First-principles data

We ran DFT-PBEsol on monoclinic tungsten diphosphide (-1% biaxial strain in the (100) plane) and found that its longest distance from P to its first shell of neighbours is 2.768 Å and its strain normal to the (100) plane is 0.649 %.
When ordered TaAs0.5P0.5 (Imm2) (-0.5% biaxial strain in the (001) plane) is calculated with DFT-PBE, the longest distance from P to its first shell of neighbours is 2.559 Å and the strain normal to the (001) plane is 0.492 %.